Calculations on a neutral Si vacancy in TiFeSi (space group Pnma) (24-atom cell) with BEEF-vdW yield a DOS within ~0.4 eV of E_F of 0.799 states/eV per atom. With SevenNet-l3i5 (machine-learned potential), we obtain for YBi3O4Se2 (space group Amm2) a shear sound speed (polycrystalline) of 1.772 km s⁻¹ and a θ_D from the mean sound velocity of 222.4 K.